Tin substituting for carbon (Sn_C) in 3C-carborundum (#216) (charge +3, 3 unpaired electrons) was studied in PBEsol (remark: its small supercell probably lowers the symmetry; from a small supercell, whose images affect the defect strongly), where its distance from Sn to Si (the 4 nearest Si) equals 2.37 Å and its stretching force constant between Sn and Si (the 4 nearest Si) equals 12.4 eV/Å².